Task: estimate the r2SCAN on HSE06 geometries result for Sn on Zr's site in monoclinic ZrO2 [P21/c] (charge -1, spin 1/2, about C1 symmetry, nucleus: Sn with 6 O at 2.07 to 2.37 Å, part of the defect and with the most spin) (remark: this charge is never the stable one; the isotropic part lacks core polarization).
Answer: isotropic ¹¹⁹Sn hyperfine coupling constant A_iso -25424 MHz and anisotropic part (A∥ − a)/2 of the ¹¹⁹Sn hyperfine interaction -61.0 MHz

Q: What does r2SCAN+rVV10 give for a bilayer of boron phosphide on WSSe (S-W-Se from the bottom) with its upper layer shifted 5/12 of the cell's long diagonal from AbA Ab stacking (sites lettered from the bottom, anions in capitals, strained to a common lattice, AbA Bc is at 1/3) (remark: not checked against measurements)?
A: The E − E(AbA Bc) is 9.68 meV per unit cell, the vdW gap d_vdW (atomic plane to atomic plane) is 3.528 angstrom and the electrostatic potential difference (vacuum above minus vacuum below) is 791.0 mV.

Q: What does harmonic transition-state theory on optB88-vdW//rev-vdW-DF2 give for *CH₂ICH → *CH₂CH + *I over W(110) (remark: the same calculation in rev-vdW-DF2 missed its lab check on barriers; the saddle is mainly another motion than the bond's breaking)?
A: The log₁₀ of the forward rate constant k_f (s⁻¹) at 200 °C is 12.0, the log₁₀ of the forward rate constant k_f (s⁻¹) at 300 °C is 12.1, the log₁₀ of the forward rate constant k_f (s⁻¹) at 400 °C is 12.1 and the log10(k_rev/s⁻¹) at 300 °C, per site at unit coverages is -8.8.

Task: estimate the PBEsol ΔSCF on r2SCAN+rVV10 geometries result for a surface Ir atom (bonded to 9 Ir, and to N of the adsorbate; 0.1 Å above the adsorbate-free surface's top heavy atom) beside intact adsorbed HNEt2 on clean Ir(111) (surface coverage 0.98 nm⁻²) (remark: its lab check passed, but had no case like this).
Answer: Ir 4f7/2 binding energy (referenced to the Fermi level, calibrated to one measured line) 60.66 eV and Ir 4f7/2 chemical shift referenced to the substrate's own Ir 4f7/2 line -0.14 eV

Task: estimate the PBEsol on HSE06 geometries result for Ptᵢ in 4H-CSi (4H polytype, charge -1, spin 1/2, about C1 symmetry, nucleus: Si with 4 C at 1.87 to 1.90 Å and 1 Si at 2.54 Å, 2.54 Å from the atom with the most spin) (remark: the isotropic part lacks core polarization).
Answer: ²⁹Si Fermi contact term -34.3 MHz and axial component b of the ²⁹Si hyperfine tensor (A∥ = a + 2b) -0.93 MHz

Task: estimate the r2SCAN on HSE06 geometries result for Cr_Ge in diamond-cubic Ge (at the measured lattice, charge 0, spin 1, about Td symmetry, nucleus: Cr with 4 Ge at 2.47 to 2.48 Å, part of the defect and with the most spin) (remark: transition-metal guests' couplings missed their lab check; may be spin-contaminated; the orbital term is left out, and may be large; in a test radical the isotropic part was over 25% off the all-electron value).
Answer: ⁵³Cr isotropic hyperfine parameter a -10.1 MHz and chromium-53 anisotropic hyperfine coupling T (A∥ = a_iso + 2T) 0.00 MHz

Task: estimate the LAK on r2SCAN+rVV10 geometries result for HfS2 (P-3m1) with Br on 5.56% of the S sites (1.7×10²¹ cm⁻³) (bulk layered crystal, periodic array of neutral dopants, at the undoped r2SCAN+rVV10 lattice, no spin-orbit coupling) (remark: not checked against measurements).
Answer: calculated intrinsic band gap of the host material 1.619 eV

Q: What does rev-vdW-DF2 give for solid Cu(C5H2F7N2)2 (C5H2F7N2 has SMILES N=C(C(F)=C([NH-])C(F)(F)F)C(F)(F)F) (molecular crystal, space group P21/c, 4 formula units per primitive cell) (remark: this method missed its lab check on differences between like compounds; probably too high, as the crystal has no thermal expansion or disorder)?
A: The molar entropy of sublimation at T = 298 K and p = 1 bar is 237 J/(mol K).

Task: estimate the DFT (r2SCAN) result for a Ga atom (with a share of the trapped electrons; neighbours O at 1.84, 1.92 and 1.98 Å; nearest metal Ga at 2.40 Å; 1.66 Å from the defect) at an O vacancy holding one H (charge -1; as H on metal; the missing O was bonded to 3 Ga; nearest metals Ga at 1.6 Å, Ga at 1.7 Å, Ga at 2.1 Å, Ga at 3.2 Å and Ga at 3.6 Å) in amorphous Ga-Zn mixed oxide with a molar Ga-to-Zn ratio of 5:1 (remark: a learned potential made the glass; metals trap two of the electrons).
Answer: increase in s-electron count within the atomic sphere relative to the same atom without the defect 0.11

Task: estimate the r2SCAN+rVV10 result for a Si atom (in Cl5Si2; bonded to 3 Cl and Si) of the adsorbed product of the step S-H* + Si2Cl6 → S-Si(SiCl3)Cl2* + HCl (SiCl3 = trichlorosilyl) on zinc-blende ZnS(110) with mixed molecular and dissociated H₂S, one per top Zn, one third as SH and H (surface coverage 0.82 nm⁻²) (remark: the surface is metastable, as it has a lower form; the product may have lower forms).
Answer: shortest Si–Cl bond 2.03 angstrom, largest bonded Si–Cl distance 2.05 angstrom, silicon–silicon bond length 2.33 angstrom and z coordinate relative to the highest non-hydrogen atom of the slab without adsorbate 3.1 angstrom

Q: What does RPBE//rev-vdW-DF2 give for AlCl adsorbed on Al/Cu-terminated θ-CuAl₂ (101) slab (remark: the same calculation in rev-vdW-DF2 missed its lab check on binding energies)?
A: The harmonic-oscillator adsorption free energy at 10 Pa, 200 °C is -0.54 eV, the harmonic-oscillator adsorption free energy at 10 Pa, 300 °C is -0.31 eV and the harmonic-oscillator adsorption free energy at 10 Pa, 400 °C is -0.08 eV.

Q: What does r2SCAN with HSE06 band edges give for Ir_Cu in Cu₂O [Pn3̄m, #224] (growth conditions chosen to minimise the dopant's formation energy, chemical potentials of 0 eV (Ir) and 0 eV (Cu) referenced to the elements) (remark: not converged with the cell's size; not checked against measurements)?
A: The E_form at the VBM (q = +2) is 1.02 eV.